HSE06 predicts that interstitial Ti in beta-Si3N4 (P63/m) (in its lowest form at each charge) (remark: the supercell may bias an open shell's anisotropy; not checked against measurements) has a minimum principal component of the elastic dipole tensor, charge state +1, Fermi level at the valence band maximum (positive for expansion) of 4.2 eV, a median eigenvalue of P_ij for q = +1 and E_F = E_v (positive = lattice expansion) of 4.5 eV and a largest eigenvalue of the defect force-dipole tensor at charge +1, with the Fermi level at the valence band edge (positive when the defect expands the lattice) of 4.5 eV.

HSE06 predicts that Al_Si-Hᵢ in 4H-SiC (lowest-energy structure taken separately for each charge) (remark: the pair may not be bound; not checked against measurements) has a minimum principal component of the elastic dipole tensor, charge state -2, Fermi level at the valence band maximum (positive for expansion) of 5.6 eV, a median eigenvalue of P_ij for q = -2 and E_F = E_v (positive = lattice expansion) of 6.5 eV and a largest eigenvalue of the defect force-dipole tensor at charge -2, with the Fermi level at the valence band edge (positive when the defect expands the lattice) of 16.8 eV.

DD-r2SCAN predicts that Hg on Mg's site in MgO (Fm-3m) (in its lowest form at each charge) (remark: the supercell may bias an open shell's anisotropy; not checked against measurements) has a minimum principal component of the elastic dipole tensor, charge state +1, Fermi level at the valence band maximum (positive for expansion) of 9.1 eV, a median eigenvalue of P_ij for q = +1 and E_F = E_v (positive = lattice expansion) of 9.1 eV and a largest eigenvalue of the defect force-dipole tensor at charge +1, with the Fermi level at the valence band edge (positive when the defect expands the lattice) of 16.9 eV.

HSE06 gives Ge_Al-Hᵢ in α-Al₂O₃ (lowest-energy structure taken separately for each charge) (remark: not checked against measurements) a minimum principal component of the elastic dipole tensor, charge state -2, Fermi level at the valence band maximum (positive for expansion) of 15.1 eV, a median eigenvalue of P_ij for q = -2 and E_F = E_v (positive = lattice expansion) of 38.3 eV and a largest eigenvalue of the defect force-dipole tensor at charge -2, with the Fermi level at the valence band edge (positive when the defect expands the lattice) of 38.3 eV.

r2SCAN gives Mn_Mo in α-MoSi₂ (I4/mmm, tetragonal) (remark: not checked against measurements) a lowest principal value of the force dipole tensor (positive when it dilates the crystal) of -8.1 eV, a second-largest principal component of the elastic dipole tensor (positive if the defect expands the lattice) of -5.1 eV and a highest principal component of the elastic dipole tensor, P_max (positive for expansion of the host) of -5.1 eV.

DD-r2SCAN predicts that Si_In-V_O in cubic In₂O₃ (lowest-energy structure taken separately for each charge) (remark: not checked against measurements) has a minimum principal component of the elastic dipole tensor, charge state +3, Fermi level at the valence band maximum (positive for expansion) of -12.5 eV, a median eigenvalue of P_ij for q = +3 and E_F = E_v (positive = lattice expansion) of -2.4 eV and a largest eigenvalue of the defect force-dipole tensor at charge +3, with the Fermi level at the valence band edge (positive when the defect expands the lattice) of 2.5 eV.

r2SCAN predicts that Nᵢ in cubic GaAs (minimum-energy geometry along the jump path) (remark: this method missed its lab check) has a lowest eigenvalue of the elastic dipole tensor in charge state 0 (positive for lattice expansion) of -3.0 eV, a median of the three elastic dipole tensor eigenvalues for the defect with charge 0 (positive when the crystal tends to expand) of 6.6 eV and a largest eigenvalue of the defect force-dipole tensor at charge 0 (positive when the defect expands the lattice) of 11.8 eV.

DD-r2SCAN predicts that N on O's site in rhombohedral LaAlO3 (R-3c) (in its lowest form at each charge) (remark: rough, as the host's stress is far from linear; not checked against measurements) has a minimum principal component of the elastic dipole tensor, charge state +3, Fermi level at the valence band maximum (positive for expansion) of 10.5 eV, a median eigenvalue of P_ij for q = +3 and E_F = E_v (positive = lattice expansion) of 11.6 eV and a largest eigenvalue of the defect force-dipole tensor at charge +3, with the Fermi level at the valence band edge (positive when the defect expands the lattice) of 30.9 eV.

DD-r2SCAN predicts that C_O-V_O in monoclinic HfO₂ (P2₁/c, monoclinic) (lowest-energy structure taken separately for each charge) (remark: not checked against measurements) has a minimum principal component of the elastic dipole tensor, charge state -2, Fermi level at the valence band maximum (positive for expansion) of 2.2 eV, a median eigenvalue of P_ij for q = -2 and E_F = E_v (positive = lattice expansion) of 7.3 eV and a largest eigenvalue of the defect force-dipole tensor at charge -2, with the Fermi level at the valence band edge (positive when the defect expands the lattice) of 16.0 eV.

HSE06 predicts that F_O-V_Ge in rutile GeO₂ (lowest-energy structure taken separately for each charge) (remark: not checked against measurements) has a minimum principal component of the elastic dipole tensor, charge state -3, Fermi level at the valence band maximum (positive for expansion) of 5.7 eV, a median eigenvalue of P_ij for q = -3 and E_F = E_v (positive = lattice expansion) of 13.8 eV and a largest eigenvalue of the defect force-dipole tensor at charge -3, with the Fermi level at the valence band edge (positive when the defect expands the lattice) of 14.1 eV.

r2SCAN gives N on O's site in InGaZnO4 (P2/m) (with its cations ordered, in its lowest form at each charge) (remark: the supercell may bias an open shell's anisotropy; not checked against measurements) a lowest eigenvalue of the elastic dipole tensor in charge state 0 (positive for lattice expansion) of 1.2 eV, a median of the three elastic dipole tensor eigenvalues for the defect with charge 0 (positive when the crystal tends to expand) of 1.8 eV and a largest eigenvalue of the defect force-dipole tensor at charge 0 (positive when the defect expands the lattice) of 2.8 eV.

r2SCAN predicts that Ti_Co in fluorite-type CoSi₂ (remark: not checked against measurements) has a lowest principal value of the force dipole tensor (positive when it dilates the crystal) of 1.3 eV, a second-largest principal component of the elastic dipole tensor (positive if the defect expands the lattice) of 19.4 eV and a highest principal component of the elastic dipole tensor, P_max (positive for expansion of the host) of 19.4 eV.

r2SCAN gives Al_Rh-V_Rh in face-centered cubic Rh (minimum-energy geometry along the jump path) (remark: a rival form or path lies close; the same calculation in PBEsol missed its lab check) a lowest principal value of the force dipole tensor (positive when it dilates the crystal) of -8.8 eV, a second-largest principal component of the elastic dipole tensor (positive if the defect expands the lattice) of -8.6 eV and a highest principal component of the elastic dipole tensor, P_max (positive for expansion of the host) of -8.4 eV.

HSE06 gives P_Ge-P_Ge in diamond-cubic Ge (lowest-energy structure taken separately for each charge) (remark: the pair may not be bound) a minimum principal component of the elastic dipole tensor, charge state +2, Fermi level at the valence band maximum (positive for expansion) of -2.7 eV, a median eigenvalue of P_ij for q = +2 and E_F = E_v (positive = lattice expansion) of -2.4 eV and a largest eigenvalue of the defect force-dipole tensor at charge +2, with the Fermi level at the valence band edge (positive when the defect expands the lattice) of -2.4 eV.

HSE06 gives Al_C-V_C in diamond (C) (lowest-energy structure taken separately for each charge) a minimum principal component of the elastic dipole tensor, charge state -2, Fermi level at the valence band maximum (positive for expansion) of -12.2 eV, a median eigenvalue of P_ij for q = -2 and E_F = E_v (positive = lattice expansion) of 24.4 eV and a largest eigenvalue of the defect force-dipole tensor at charge -2, with the Fermi level at the valence band edge (positive when the defect expands the lattice) of 31.5 eV.

HSE06 predicts that Fᵢ-Hᵢ in diamond cubic Si (lowest-energy structure taken separately for each charge) has a lowest eigenvalue of the elastic dipole tensor in charge state 0 (positive for lattice expansion) of 5.6 eV, a median of the three elastic dipole tensor eigenvalues for the defect with charge 0 (positive when the crystal tends to expand) of 5.6 eV and a largest eigenvalue of the defect force-dipole tensor at charge 0 (positive when the defect expands the lattice) of 16.7 eV.